Crystal; Space group; System; Method; Remark; Result
gas-phase reaction Ba(OEt)2 → Ba(OEt) + OEt; -; -; ωB97M-V//PBE0-D3(BJ); not checked against measurements; "bond dissociation enthalpy (BDE) at 298 K 387.7 kJ/mol; Gibbs free energy of reaction at 298 K and 1 bar 340 kJ/mol; Gibbs free energy of reaction at 500 K and 1 bar 305 kJ/mol; Gibbs free energy of reaction at 700 K and 1 bar 269 kJ/mol"
pristine CoSi2(111) terminated by a complete Si–Co–Si triple layer; -; "F atom (in F4Mo; bonded to Mo, and to Si of the surface) of reacted MoF6 (split into F4Mo (on Co and Si) and 2 × F (on Si)), adsorbate coverage of 0.91 per nm²"; RPBE ΔSCF on r2SCAN+rVV10 geometries; "not checked against measurements; other products may be lower"; ΔBE(F 1s) vs. F bonded to Mo in MoF6(g) (adsorbate-free surface work function Φ added) -2.32 eV
tetragonal copper dialuminide (CuAl2); I4/mcm, #140; copper self-interstitial, most favourable hollow-site position identified, excluding dumbbell configurations; PBEsol + dilute-defect thermodynamics with r2SCAN vibrations; not checked against measurements; "log₁₀ of the thermal-equilibrium defect concentration per lattice site at 400 °C at exact stoichiometry -7.9; log₁₀ of the thermal-equilibrium defect concentration per lattice site at 400 °C for an 0.2 at.% Al excess -9.3; log₁₀ of the thermal-equilibrium defect concentration per lattice site at 400 °C for an 0.2 at.% Cu excess -6.5"
cubic molybdenum (Mo); Im-3m, #229; stretched along [110], otherwise unconstrained; DFT (r2SCAN); past the first instability in r2SCAN; ε_trans (⊥ load, ⊥ [001]) at ε_axial = +37.5% -7.1 %
diamond cubic silicon; Fd-3m, #227; tellurium–vacancy pair (Va_Si–Te_Si), total spin moment of 1 μB in the -1 charge state and 0 μB in the -2 charge state; hybrid DFT (HSE06); "it has rearranged away from the named sites; other motions may carry the capture; the carrier moves to other atoms on the way, and a lower barrier may exist; one vibration describes it poorly; such barriers missed their lab check, and real ones can be far lower"; nonradiative hole capture barrier in the Marcus approximation, charge state -2 before capture 0.52 eV
gas-phase dissociation LaCl2(OiPr) → LaCl(OiPr) + Cl; -; -; ωB97M-V//ωB97X-D3(BJ); not checked against measurements; energy required to break the bond at T = 0 K 5.38 eV
clean α-Al2O3(0001) surface; -; ordered monolayer of the carboxylic acid C13H10O2 (R-COOH → RCOO* + H*, R = biphenyl-4-yl, H* on a surface anion), coverage 3.41 molecules nm⁻², 2 per surface cell; rev-vdW-DF2; "this kind of calculation missed its lab check; such changes were mostly too negative"; work function change upon coating (vacuum level shift, no band bending) -1.33 eV
the gas-phase reaction Al(CH3CH(CH2)CH3)2(dmap) → AlH(CH3CH(CH2)CH3)(dmap) + CH3C(CH2)CH3; -; dmap: 1-dimethylamino-2-propoxide; PBE0-D3(BJ); the same calculation in ωB97M-V missed its lab check; "enthalpy of reaction at 298 K 111.2 kJ/mol; reaction entropy at 298 K and 1 bar 186 J/(mol K)"
silicon-rich hydrogenated amorphous silicon nitride (SiN:H) with 13% H (modelled as Si52N56H16); -; reaction Si-Si + H2O → Si-OH + H-Si of one molecule with one Si-Si bond, at one 2.34 Å bond picked as typical, with the attacked Si bonded to 3 N and 1 Si, and the leaving Si to 2 N and 2 Si at angles of 98°, 118° and 121° to the bond; r2SCAN+rVV10; the glass is a bond-switching model; "zero-point correction ΔE_ZPE for the intact molecule adjacent to the bond before reaction (vs. isolated molecule and pristine glass) 0.12 eV; zero-point vibrational energy correction to the reaction energy (isolated molecule and bare glass as reactants) 0.08 eV"
CH3C(CH2)N adsorbed on Si-terminated TaSi2(10-12); -; -; optB88-vdW//rev-vdW-DF2; "the same calculation in rev-vdW-DF2 missed its lab check; the surface itself rearranges"; E_f [CH4(g)/NH3(g)/H2(g) reference] 1.64 eV
wurtzite AlN with Ca on 16.7% of the cation sites and Zr on 16.7% of the cation sites; -; (0001) film at -3% biaxial strain, one quasi-random Al32Ca8Zr8N48 cell, single domain; r2SCAN+rVV10; not checked against measurements; "piezoelectric stress coefficient e33 1.10 C m⁻²; piezoelectric stress coefficient e31 -0.91 C m⁻²; piezoelectric stress coefficient e15 -0.62 C m⁻²; effective piezoelectric stress coefficient e31,f of a clamped film -1.40 C m⁻²"
Ta at the coincidence interface of Mo(110) with Si-terminated 3C-SiC(111); -; one solute atom per 0.84 nm², matched at 6:5 surface cells, rotated by 19.5°, SiC strained by 2.3% and 0.2%; RPBE; "the same calculation in r2SCAN missed its lab check; an idealized interface, with no sites tried inside the SiC"; change in ideal work of separation per segregant atom, Rice-Wang thermodynamic model, segregant on the Mo fracture surface (negative if embrittling) 0.10 eV
(101)-oriented α-cristobalite SiO2 with a single-silanol surface concentration of 4.9 × 10¹⁴ cm⁻²; -; "C atom (in C2H7NSi; bonded to 3 H and N; one of 2 alike) of the adsorbed product of the step O-SiH(NMe2)2* + H → O-SiH(NMe2)* + HNMe2 (earlier: SiH(NMe2)3 binds at O-H and loses NMe2 as HNMe2), adsorbate coverage of 0.61 per nm²"; r2SCAN ΔSCF on r2SCAN+rVV10 geometries; "not checked against measurements; the product may have lower forms"; "C 1s core-level shift relative to C bonded to 3 H and N in gas-phase SiH(NMe2)3 0.24 eV; initial-state C 1s CLS (ref.: C bonded to 3 H and N in gas-phase TDMAS, SiH(NMe2)3) 0.89 eV; final-state (screening) part of the C 1s shift (relative to C bonded to 3 H and N in gaseous SiH(NMe2)3) -0.65 eV"
B + Au system (two neutral atoms in free space); -; lowest state found, a positive value means Au is the positive end of the dipole; scalar-relativistic r2SCAN; -; "dipole moment μ at an interatomic distance of 1.1 Å -0.02 D; dipole moment μ at an interatomic distance of 1.2 Å 0.40 D; dipole moment μ at an interatomic distance of 1.3 Å 0.71 D; dipole moment μ at an interatomic distance of 1.4 Å 0.93 D; dipole moment μ at an interatomic distance of 1.5 Å 1.07 D; dipole moment μ at an interatomic distance of 1.6 Å 1.13 D"
non-crystalline HfO2 with 6.7 surface OH groups per square nanometer; -; dicarbonyl(cyclopentadienyl)(ethyl)ruthenium adsorbed, 1.19 nm² surface unit cell; ωB97M-V//r2SCAN+rVV10; "not checked against measurements; one patch of a glass that a learned potential made"; adsorption energy of the intact molecule, negative when bound -1.10 eV
Ba-doped SrTiO3 perovskite (3 Ba replacing Sr per 4 f.u.); -; lowest arrangement found, (111) film at +2% biaxial strain, space group Pm, pseudocubic axes a ≤ b ≤ c; r2SCAN+rVV10; "not checked against measurements; for one orientation of the dopants; omits the quantum motion that keeps real SrTiO3 non-polar; includes local shifts around the defects"; "polar displacement parallel to a averaged over titanium sites 0.124 angstrom; average polar displacement of Ti along b 0.125 angstrom; c component of the average Ti polar displacement 0.125 angstrom"
AlI adsorbed on the Al/Co termination of CoAl(110); -; -; rev-vdW-DF2; this method missed its lab check; "adsorption energy ΔE_ads (exothermic negative) -3.08 eV; reaction energy of formation from solid aluminum, gaseous HI and gaseous H2 -2.58 eV"
non-crystalline Ta2O5 with 4.7 surface OH groups per square nanometer; -; "reaction MoCl5 → MoCl4* + Cl* at a full inhibitor layer of acetic acid (bound by AcOH + OH* → C2H3O2* + H2O; 3.9 per nm²), 1.27 nm² surface unit cell"; r2SCAN+rVV10; "not checked against measurements; one patch of a glass that a learned potential made; the reference layer relaxed to a lower form; the slab has a lower form"; E(adsorbed products) − E(separated reactants) -0.84 eV
AlMe2Cl adsorbed on hydroxylated wurtzite ZnO(10-10), with 3.0 terminal OH, 3.0 bridging OH and 3.0 H2O per nm²; -; coverage 0.75 per nm², intact; r2SCAN+rVV10; a bond of the surface opens; "total Bader charge summed over the adsorbate atoms, net of nuclear charge 0.03 e; adsorbate-induced shift of the vacuum level 0.68 eV"
clean Ge(001)-(2×1) surface with Si as the topmost atomic layer; -; "reaction Si2H6(g) → SiH3* + SiH3* (dissociative adsorption; the two halves go to the two atoms of one dimer) at whichever two nearby dimer atoms give the lowest path (bare Si and bare Si), surface cell area 2.56 nm²"; transition-state theory on HSE06-D3(BJ)//r2SCAN+rVV10; "r2SCAN+rVV10 missed its lab check on barriers; a lower path may exist"; "decadic logarithm of the rate per available site in 1/s, from the gas phase over the barrier, at 1 Torr and 300 °C 2.0; decadic logarithm of the rate per available site in 1/s, from the gas phase over the barrier, at 1 Torr and 400 °C 2.0; decadic logarithm of the rate per available site in 1/s, from the gas phase over the barrier, at 1 Torr and 500 °C 2.0; log10 k_ads→TS (k in s⁻¹) at 300 °C 6.1; log10 k_ads→TS (k in s⁻¹) at 400 °C 7.0; log10 k_ads→TS (k in s⁻¹) at 500 °C 7.7"
Ga-Zn-O in the amorphous phase (Ga:Zn at. ratio 1:1); -; "O atom (bonded to 1 Ga and 3 Zn; 3.28 Å from the defect) at an O vacancy (charge 0; the missing O was bonded to 1 Ga and 2 Zn; nearest metals Ga at 1.4 Å, Zn at 1.6 Å, Zn at 2.2 Å, Ga at 3.1 Å and Ga at 3.5 Å)"; DFT (r2SCAN); "such values missed their lab check; a learned potential made the glass"; "NQCC C_Q for ¹⁷O -3.28 MHz; EFG asymmetry parameter η 0.63"
wurtzite GaN alloyed with Zn and Zr at 12.5% and 12.5% of the cation sites, respectively; -; σ = 0, single SQS configuration, Ga36Zn6Zr6N48; hybrid DFT (HSE06); this method missed its lab check; calculated band gap (counting any defect levels) 2.60 eV
4H-silicon carbide; -; zinc on the silicon site, global-minimum configuration found for each charge state; DD-r2SCAN; not checked against measurements; "lowest principal value of the elastic dipole tensor for q = -2, EF = E_VBM (positive = expansive) 5.7 eV; intermediate principal value of the elastic dipole tensor (positive = expansive) for charge state -2, Fermi level at the VBM 5.7 eV; largest elastic dipole eigenvalue at charge -2, Fermi energy at the valence-band maximum (positive if the lattice expands) 14.0 eV"
rutile MgF2; P42/mnm; Ru on Mg's site; DD-RSH-CAM; this charge state isn't settled; "dNN(Ru–F) at q = +4 1.82 angstrom; distance of the Ru atom from the lattice site, charge +4 0.01 angstrom; dNN(Ru–F) at q = +2 1.86 angstrom; distance of the Ru atom from the lattice site, charge +2 0.01 angstrom; dNN(Ru–F) at q = +1 1.96 angstrom; distance of the Ru atom from the lattice site, charge +1 0.00 angstrom"
beta-gallium(III) oxide; C2/m, #12; technetium on the gallium site, Ga site type: 6 × O at mean 2.00 Å, spin polarization 1 μB at q = +3 and 2 μB at q = +2, metastable minimum used for q = +3; DFT (r2SCAN); "one charge would lose its carrier to a band; such values missed their lab check"; "accepting-mode phonon energy ħΩ for charge state +3, along the +3/+2 configuration coordinate 31 meV; structural relaxation energy of the q = +2 state from the atomic positions of the q = +3 state 0.79 eV; SHR in charge state +2, from the geometry of charge state +3 18; accepting-mode phonon energy ħΩ for charge state +2, along the +3/+2 configuration coordinate 35 meV; spectral width of the emission at T = 0 K (e⁻ capture, initial q = +3) 0.47 eV"
gaseous MoCp2Cl2; -; name: dichlorobis(cyclopentadienyl)molybdenum; ωB97M-V without VV10//ωB97X-D3(BJ); not checked against measurements; average static electronic dipole polarizability 24.6 Å3
Al3Ti(110) slab with one Ta atom substituted at the Ti site 4.0 Å below its Al-terminated surface; -; -; r2SCAN+rVV10 on rescaled rev-vdW-DF2 geometries; the same calculation in rev-vdW-DF2 missed its lab check on pure metals; reaction energy ΔE for host + Ta(s) → Ta-substituted host + Ti(s) 0.21 eV
baddeleyite (zirconium dioxide); -; osmium on the zirconium site, total spin moment of 3 μB in the +1 charge state and 2 μB in the 0 charge state; DD-r2SCAN; "the host also self-traps holes; such barriers missed their lab check, and real ones can be far lower"; "classical h⁺ capture barrier (CCD curve crossing, q_initial = 0) 1.67 eV; nonradiative hole capture barrier in the Marcus approximation, charge state 0 before capture 1.46 eV"
a regular Zr-O bond near the interface of amorphous ZrO2 on amorphous SiO2; -; 2.1 Å into the amorphous ZrO2 from interface 1, total charge 0, reaction: Zr-O + H2O → Zr-OH + H-O; r2SCAN+rVV10; "one path at one site in one model; the bonds that change differ from those named; an end point may not be fully relaxed; may include a change elsewhere in the stack; the path dips below its end; not checked against measurements"; ΔE = E_final − E_initial 1.27 eV
cubic Al-Lu compound Al3Lu; Pm-3m, #221; chlorine on the aluminum site; PBEsol + defect scattering theory; not checked against measurements; specific residual resistivity (dilute limit) 22.3 μΩ cm per at.%
wurtzite AlN with Sc on 16.7% of the cation sites; -; (0001) film at +2% biaxial strain, one quasi-random Al40Sc8N48 cell; DFT (r2SCAN); the same calculation in r2SCAN+rVV10 missed its lab check; kt² 20.0 %
BaCu4As2; R-3m; r2SCAN structure; r2SCAN + Boltzmann transport with a constant mean free path; this method missed its lab check; "single-band carrier concentration at 295 K from the absolute value of the mean RH 1.27 ×10²² cm⁻³; Hall mobility per nm of mean free path at 295 K 1.49 cm²/Vs"